First-principles data

| crystal | symmetry | system | functional | remark | atomic volume [Å³ per atom] |
|---|---|---|---|---|---|
| CeZnGe | P63/mmc, no. 194 | - | r²SCAN | doubtful | 22 |
| SrCaTe4 | P4/nbm | +0.8% uniaxial strain along [110] | HSE | - | 33 |
| Hf3Pt2FeAl3 | P-62m | - | GGA-PBEsol | - | 16 |
| AgIn2F7 | R-3m | - | r²SCAN | - | 13 |